First-principles data

Ca2Ge4YZn4 [Immm, no. 71] by r²SCAN => ρλ along the worst axis 54.7 ×10⁻¹⁶ Ω m²
In12La3Sc [P4/mmm, no. 123] by r²SCAN => ρλ along the worst axis 15.1 ×10⁻¹⁶ Ω m²
AlTh [Cmcm, no. 63] by r²SCAN => ρλ along the worst axis 44.8 ×10⁻¹⁶ Ω m²
Hf4Ru3Rh [Pmmm] by r²SCAN => ρλ along the worst axis 16.1 ×10⁻¹⁶ Ω m²
GaLa6Zn5 [Cmmm, no. 65] by r²SCAN => ρλ along the worst axis 16.9 ×10⁻¹⁶ Ω m²
Fe2La4Mg3 [P2/m, no. 10] by r²SCAN => ρλ along the worst axis 34.1 ×10⁻¹⁶ Ω m²
As2Hf6Zn [P-62m, no. 189] by r²SCAN => ρλ along the worst axis 58.1 ×10⁻¹⁶ Ω m²
AlHf4P [P4/mcc, no. 124] by r²SCAN => ρλ along the worst axis 32.5 ×10⁻¹⁶ Ω m²
BiLaPd2 [Pmmn, no. 59] by r²SCAN => ρλ along the worst axis 75.2 ×10⁻¹⁶ Ω m²
Cu2NiBS4 [I-4] by r²SCAN => ρλ along the worst axis 160 ×10⁻¹⁶ Ω m²
MoPt2Rh6 [C2/m, no. 12] by r²SCAN => ρλ along the worst axis 9.31 ×10⁻¹⁶ Ω m²
BiPdPt [C2/m, no. 12] by r²SCAN => ρλ along the worst axis 21.7 ×10⁻¹⁶ Ω m²
Mg2Sr [Imma, no. 74] by r²SCAN => ρλ along the worst axis 19.9 ×10⁻¹⁶ Ω m²
Co3Ga4Y2 [Fmmm, no. 69] by r²SCAN => ρλ along the worst axis 19.1 ×10⁻¹⁶ Ω m², current spin polarisation P 29 %
AuCu5 [Amm2, no. 38] by r²SCAN => ρλ along the worst axis 9.21 ×10⁻¹⁶ Ω m²
LaCu2InSi [P4/nmm] by r²SCAN => ρλ along the worst axis 19.2 ×10⁻¹⁶ Ω m²